Computed values

Pb₂Ba₂SbSe₂Br [I4/mmm, tetragonal]
functional: PBEsol
remark: doubtful: the cell and its end members may not have kept one structure
energy of mixing from Ba4SbSe2Br and Pb4SbSe2Br in the I4/mmm structure: 20.30 meV/atom

L12 SnPt₃, (001)-plane biaxial strain: +2%, cell clamped out of plane
functional: MS0
density of states within about 0.2 eV of the Fermi level: 0.314 states/eV per atom
mean Fermi velocity: 3.243 10⁵ m/s
energy relative to the unstrained cell: 19.27 meV/atom
mean in-plane stress, positive in tension: 9.575 GPa

Zn₂Ca₃Sr [P4/mmm, tetragonal]
functional: HSE06
density of states within about 0.2 eV of the Fermi level: 0.637 states/eV per atom

Cr3Si-type SnMo₃, biaxially strained by -1.6% in the (110) plane
functional: PET-MAD-S 1.6 (machine-learned potential)
remark: without LO-TO splitting
highest zone-center phonon: 251 cm-1

BaAuGa3 [I4mm]
functional: r2SCAN
formation energy: -0.58 eV/atom

Al₂Mo₃Nb₃C₄ [P3m1, trigonal]
functional: LDA
theoretical band gap: 0.00 eV

GaCu₂BTe₄ [I4̄, tetragonal], uniaxially strained by +1% along [100], zero transverse strain
functional: HSE06
theoretical smallest direct gap: 1.794 eV

SnCaAgNaS₄ [I4̄, tetragonal]
functional: vdW-DF3-opt2
volume: 26.8 Å³/atom

BiCa₄K₄As₃ [I4mm, tetragonal]
functional: r2SCAN
mean electronic relative permittivity: 5.450
long-wavelength refractive index (mean over directions): 2.334

gahnite (zinc aluminate), -1.5% uniaxial deformation along [110]
functional: HSE06
theoretical smallest direct gap: 5.973 eV
energy relative to the unstrained cell: 2.010 meV/atom
uniaxial stress, positive in tension: -4.580 GPa

Mg₂Pt₂La [P4/mmm, tetragonal]
functional: PBEsol
resistivity times mean free path, ρλ (along c): 18.03 10⁻¹⁶ Ω m²

AgBC4N4 [P-43m], +1.5% uniaxial strain along [111]
functional: r2SCAN
energy relative to the unstrained cell: 0.182 meV/atom
uniaxial stress, positive in tension: 0.207 GPa

PbSnS2 [R-3m], +1.5% biaxial strain in the (0001) plane
functional: MS1
energy relative to the unstrained cell: 2.778 meV/atom
mean in-plane stress, positive in tension: 1.220 GPa

MgZn3S4 [C2/m], on the lattice of MgCd3S4
functional: r2SCAN
remark: without LO-TO splitting
highest zone-center phonon: 289 cm-1

SnRu₂Mn [R3̄m, rhombohedral], fixed MnRu₂Ga cell
functional: PBEsol
theoretical band gap: 0.00 eV

GaInIr₂ [P4/mmm, tetragonal]
functional: optPBE-vdW
lowest optical phonon at the zone centre (negative if imaginary): 54.98 cm⁻¹

Al₂TeSe₄ [I4/m, tetragonal]
functional: PBEsol
theoretical smallest direct gap: 1.771 eV

GeSi4C [Imm2]
functional: PET-OMat-S (machine-learned potential)
formation energy: 0.28 eV/atom

Cu₂Lu [Fd3̄m, cubic]
functional: SevenNet-l3i5 (machine-learned potential)
formation energy: -0.21 eV/atom

KRbPo [I4̄m2, tetragonal]
functional: r2SCAN
density: 3.529 g/cm³
mean distance to the nearest neighbour: 3.708 Å
mean distance from K to its 4 nearest neighbours: 3.708 Å
mean distance from Rb to its 4 nearest neighbours: 3.708 Å

MoW₂GeC₄ [P3m1, trigonal], biaxially strained by +0.5% in the (112̄0) plane
functional: HSE06
density of states within about 0.2 eV of the Fermi level: 0.333 states/eV per atom
energy relative to the unstrained cell: 0.637 meV/atom
mean in-plane stress, positive in tension: 1.874 GPa

Au₂RbCs₃P₂ [Pm, monoclinic]
functional: r2SCAN
electron effective mass: 0.42 m_e

AgPd₂W [P4/mmm, tetragonal]
functional: HSE06
elastic Debye temperature: 313.3 K

Y₂Cu₂GeSn [P3m1, trigonal]
functional: r2SCAN
remark: doubtful
Drude plasma energy (mean over directions): 1.863 eV
Drude plasma energy (along c): 1.105 eV
resistivity times mean free path, ρλ (along c): 168.0 10⁻¹⁶ Ω m²